First-principles data

InAlSb₂ (indium aluminum antimonide) (P-4m2)
functional: DFT (PBEsol)
E − E(F-43m): -5.11 meV atom⁻¹